First-principles data

Compound & Symmetry & Theory & Remark & ΔH$_{mix}$ relative to P$_2$Se$_3$ (C2/m) and As$_2$Se$_3$ (C2/m) [meV atom⁻¹] \\
\hline
As$_3$PSe$_6$ & Cm & r²SCAN+D3(BJ) & doubtful: the cell and its end members may not have kept one structure & 5.738 \\